Calculations on CaIr4B4 (space group P42/nmc) with r2SCAN meta-GGA yield a field gradient Vzz (Ir) of 10.5 ×10²¹ V/m² and a field gradient's asymmetry (Ir) of 0.75.